Computed values

* Mn2Ni3Mg8O13 (space group #1), double counting: following, kelvin: 600: PBEsol+DMFT at 600 K minimum of the magnetic-ion character at the VBM and at the CBM (DMFT, 0 if gapless or if the gap is set by a wide band) 30 %